Calculated properties

formula & system & theory & Si-C distance at the transition state (a bond that the reaction forms) [Å] & Si-O distance at the transition state (a bond that the reaction breaks) [Å] \\
\hline
α-cristobalite SiO$_{2}$(101) surface with a coverage of 4.9 F/nm² & etch step (*O)3SiF + CF3(g) → (*O)2SiF(CF3) + *O• (CF3• breaking the Si-O back bond, from the Si side), simulation cell of 1.63 nm² & r2SCAN+rVV10 & 1.92 & 2.17 \\